DFT results

1. tungsten molybdenum nitride WMoN$_{2}$ (#164), uniaxial strain ε = +0.5% along [0001]: PBEsol density of states within about 0.2 eV of the Fermi level 0.441 states/eV per atom, mean Fermi velocity 7.347 10⁵ m/s, energy relative to the unstrained cell 0.494 meV/atom, uniaxial stress, positive in tension 3.356 GPa
2. Mg4PBr5 (P-62m), on the lattice of Mg4PCl5: PBE0@PBE calculated band gap 4.28 eV